{"compound": "ordered CdGa₁.₅Al₁.₅", "space_group": "#115", "method": "PET-MAD-S 1.6 (machine-learned potential)", "E_f [eV per atom]": 0.14}
{"compound": "wurtzite AlN", "space_group": "P63mc", "method": "DFT-LDA", "E_f [eV per atom]": -1.79, "experiment": "formation enthalpy -318 kJ/mol, or -1.648 eV/atom (298.15 K)"}
{"compound": "Br₃OPa", "space_group": "#12", "method": "r2SCAN meta-GGA", "remark": "doubtful: it includes the strain energy of another functional's geometry", "E_f [eV per atom]": -2.41}
{"compound": "IrNb₂O₈W", "space_group": "#35", "method": "GGA-PBE", "E_f [eV per atom]": -1.96}
{"compound": "Cd2SSe", "space_group": "P63mc", "method": "SevenNet-l3i5 (machine-learned potential)", "E_f [eV per atom]": -0.63}
{"compound": "Si₂TaTi", "space_group": "#26", "method": "rev-vdW-DF2", "remark": "doubtful: it includes the strain energy of another functional's geometry", "E_f [eV per atom]": -0.59}
{"compound": "TeZn", "space_group": "#63", "method": "GGA-PBE", "remark": "doubtful: it includes the strain energy of another functional's geometry", "E_f [eV per atom]": -0.14, "experiment": "TeZn (zincblende, F-43m): formation enthalpy -119.2 kJ/mol (298 K)"}
{"compound": "GePdPt₅Si₅", "space_group": "#6", "method": "MACE-MPA-0 (machine-learned potential)", "E_f [eV per atom]": -0.55}
{"compound": "WTiP2Cl2", "space_group": "P-6m2", "method": "GGA-PBEsol", "remark": "doubtful: it includes the strain energy of another functional's geometry", "E_f [eV per atom]": -0.13}
{"compound": "LiTlSnP2", "space_group": "P-4m2", "method": "GGA-PBE", "E_f [eV per atom]": -0.11}
{"compound": "Cu₃Ni₃Sn₂", "space_group": "#160", "method": "GGA-PBEsol", "E_f [eV per atom]": -0.08}
{"compound": "NbO₅W", "space_group": "#107", "method": "vdW-DF", "E_f [eV per atom]": -2.40}
{"compound": "ordered YSc₀.₅In₀.₅N₂", "space_group": "#67", "method": "rSCAN", "remark": "doubtful: it includes the strain energy of another functional's geometry", "E_f [eV per atom]": -1.50}
{"compound": "marcasite-type RuP2", "space_group": "Pnnm", "method": "PET-MAD-S 1.6 (machine-learned potential)", "E_f [eV per atom]": -0.69}
{"compound": "Al₂N₅Sc₂Y", "space_group": "#160", "method": "GGA-PBE", "remark": "doubtful: it includes the strain energy of another functional's geometry", "E_f [eV per atom]": -1.44}
{"compound": "NiPtSi", "space_group": "#216", "method": "GGA-PBE", "E_f [eV per atom]": -0.60}
{"compound": "C2GeSi", "space_group": "C2/m", "method": "vdW-DF-cx", "E_f [eV per atom]": 0.49}
{"compound": "ordered Sn₀.₅Ge₀.₅C₃", "space_group": "#111", "method": "GGA-PBE", "E_f [eV per atom]": 1.20}
{"compound": "FeNiS₂V₂", "space_group": "#6", "method": "GGA-PBEsol", "remark": "doubtful: it includes the strain energy of another functional's geometry", "E_f [eV per atom]": -0.45}
{"compound": "N₆NbTi₅", "space_group": "#164", "method": "DFT-LDA", "E_f [eV per atom]": -2.09}
{"compound": "TiSi3O8", "space_group": "P3", "method": "DFT-LDA", "E_f [eV per atom]": -3.14}
{"compound": "Pb₄S₅Sn", "space_group": "#139", "method": "PET-MAD-S 1.6 (machine-learned potential)", "E_f [eV per atom]": -0.65}
{"compound": "CdZn5STe5", "space_group": "P3m1", "method": "PET-MAD-S 1.6 (machine-learned potential)", "E_f [eV per atom]": -0.60}
{"compound": "Sr2NbSnO6", "space_group": "P4/mmm", "method": "GGA-PBE", "remark": "doubtful: it includes the strain energy of another functional's geometry", "E_f [eV per atom]": -2.47}